Calculated properties

- CsCl-type FeSi, cobalt-for-iron substitution, substitution level 1/16: r²SCAN energy of substitution 0.04 eV
- spinel ZnGa2O4 (space group Fd-3m), Bi substituting for Zn, 1 in 4: HSE06 (remark: doubtful: it includes the strain energy of another functional's geometry) energy of substitution 5.04 eV
- monoclinic As2Te3, boron-for-tellurium substitution (site 3 of 3), substitution level 1/18: HSE06+D3(BJ) (remark: doubtful: it includes the strain energy of another functional's geometry) energy of substitution 3.10 eV
- delafossite CoO2Pd, hafnium-for-palladium substitution, substitution level 1/7: vdW-DF2 energy of substitution -3.97 eV
- In2GaBP4 (space group Pm), As substituting for P (site 4 of 4), 1 in 16: AM05 (remark: doubtful: it includes the strain energy of another functional's geometry) energy of substitution -0.19 eV
- AsF6H2LiO (space group Imma, #74), silver-for-lithium substitution, substitution level 1/4: r2SCAN+rVV10 (remark: doubtful: it includes the strain energy of another functional's geometry) energy of substitution 4.38 eV
- palladium germanide (Pd3Ge4) (space group R-3m, #166), cobalt-for-palladium substitution (next to 7 Ge and 1 Pd), substitution level 1/12: PBEsol energy of substitution 0.22 eV
- CHfN2Zr2 (space group I4/mmm, #139), phosphorus-for-carbon substitution, substitution level 1/5: HSE06 energy of substitution 1.54 eV
- strontium silver oxide (SrAgO2) (space group P4/mmm, #123), sulfur-for-oxygen substitution, substitution level 1/16: HSE06 (remark: doubtful: it includes the strain energy of another functional's geometry) energy of substitution 1.74 eV
- Cu2GeS3 (space group Imm2, #44), phosphorus-for-sulfur substitution (next to 3 Cu and 1 Ge), substitution level 1/15: LDA (remark: doubtful: it includes the strain energy of another functional's geometry) energy of substitution 1.19 eV
- Sr2Al3Sn (space group R-3m), Na substituting for Sr, 1 in 8: r²SCAN energy of substitution 0.97 eV
- As5BGa2In2 (space group I-4m2, #119), carbon-for-boron substitution, substitution level 1/5: LDA (remark: doubtful: it includes the strain energy of another functional's geometry) energy of substitution 2.91 eV
- barium hafnium sulfide (BaHf4S8) (space group R-3m, #166), chlorine-for-sulfur substitution (site 2 of 2), substitution level 1/16: optPBE-vdW (remark: doubtful: it includes the strain energy of another functional's geometry) energy of substitution 0.50 eV
- AsIn3SSe2 (space group Pmn21, #31), germanium-for-arsenic substitution, substitution level 1/4: PBEsol energy of substitution 1.00 eV
- GeS2Se4Sn2 (space group C2/m, #12), bismuth-for-tin substitution, substitution level 1/6: r2SCAN+D3(BJ) energy of substitution 1.28 eV
- Co2NiCu3Al6 intermetallic (space group Cm, #8), zinc-for-copper substitution (site 2 of 3), substitution level 1/9: HSE06 (remark: doubtful) energy of substitution 0.89 eV